DFT results

When CoPdSi2 [P4mm] is calculated with MACE-MPA-0 (machine-learned potential), the lowest zone-center optical phonon frequency (negative if imaginary) is 125.6 cm-1.